{"compound": "amorphous InGaZnO4 (a-InGaZnO4)", "system": "O atom (neighbours Ga at 1.85 Å (which has 4 O), Zn at 1.94 Å (4 O), Zn at 1.98 Å (4 O); 2.39 Å from the defect) at interstitial H (charge 0; as H on metal; nearest metals Zn at 2.0 Å, Ga at 2.3 Å, Ga at 2.5 Å, Zn at 2.6 Å and Zn at 2.7 Å)", "method": "LAK on r2SCAN geometries", "remark": "a learned potential made the glass; the structure isn't a minimum in HSE06; this form is never the stable one in HSE06", "s-like net spin within the atom's PAW radius [electrons]": 0.003, "l = 1 projected spin population in the atom's PAW augmentation sphere [electrons]": 0.052}
{"compound": "C2H4 adsorbate on Rh(111)", "method": "r2SCAN+rVV10//rev-vdW-DF2", "remark": "the same calculation in rev-vdW-DF2 missed its lab check; the slab's lower magnetic state isn't used", "binding energy to the surface (negative if bound) [eV]": -1.49, "formation energy ΔE_f with respect to gaseous CH4 and H2 [eV]": 1.12}
{"compound": "Hf2In5", "space_group": "P4/mbm", "system": "r2SCAN structure", "method": "r2SCAN", "average Fermi velocity [×10⁵ m/s]": 5.10}
{"compound": "reaction CH4* → CH3* + H* on Al-terminated RuAl(100) precovered with 5.6 CH3 per nm²", "system": "1.07 nm² surface supercell", "method": "harmonic transition-state theory on RPBE//rev-vdW-DF2", "remark": "the reactant is unbound in this method, so this means little", "log10(k_f/s⁻¹) at 200 °C": -8.2, "log10(k_f/s⁻¹) at 300 °C": -4.9, "log10(k_f/s⁻¹) at 400 °C": -2.6}
{"compound": "non-crystalline AlN", "system": "reaction Al-N + H2 → Al-H + H-N of one molecule with one Al-N bond, at one 2.04 Å bond chosen for a low-lying TS, where the attacked Al has 4 N neighbors and the leaving N has 4 Al, at 87°, 114° and 116° to the bond", "method": "PBE0-D3(BJ) on r2SCAN+rVV10 geometries", "remark": "a learned potential made the glass", "calculated E_LUMO − E_HOMO at Γ for the starting cell without the molecule [eV]": 4.21, "calculated cell bandgap at the Γ point with the molecule adjacent, prior to reaction [eV]": 4.31, "calculated Γ-point band gap of the cell at the transition state [eV]": 4.35, "calculated zone-centre energy gap of the cell at the product geometry [eV]": 4.39}
{"compound": "gaseous BH2(NH3)", "system": "name: amminedihydridoboron", "method": "ωB97M-V without VV10//ωB97X-D3(BJ)", "μ [D]": 5.57}
{"compound": "ZrO2 in the tetragonal P42/nmc phase with 3.12% magnesium and 6.25% tantalum substitution on the cation sublattice", "system": "unstressed, disorder represented by a single Zr29Ta2MgO64 quasirandom cell", "method": "PBEsol", "remark": "not checked against measurements", "shortest axis of the pseudocubic unit cell [Å]": 5.059, "length of the middle pseudocubic axis [Å]": 5.060, "long-axis lattice parameter of the pseudocubic cell [Å]": 5.179}
{"compound": "reaction RuOF4(g) + 2 H2O(g) → Ru(s) + 3/2 O2(g) + 4 HF(g)", "method": "RPBE//rev-vdW-DF2", "remark": "this method missed its lab check, putting depositions too far uphill", "ΔE_rxn (electronic) [eV]": 2.49, "reaction Gibbs energy at 200 °C with all gaseous species at partial pressures of 1 bar [eV]": 0.77, "reaction Gibbs energy at 300 °C with all gaseous species at partial pressures of 1 bar [eV]": 0.44, "reaction Gibbs energy at 400 °C with all gaseous species at partial pressures of 1 bar [eV]": 0.10}